First-principles data

pristine α-Al2O3(0001), surface Al atom (bonded to 3 O, and to N of the adsorbate; 0.1 Å above the adsorbate-free surface's top heavy atom) beside intact adsorbed NF3, adsorbed at a surface density of 0.73 × 10¹⁴ per cm² by r²SCAN+rVV10 (remark: at best metastable, as a reacted form is lower) → d(Al–O) 1.70 Å, distance from surface Al to the bonded N atom of the adsorbate 2.15 Å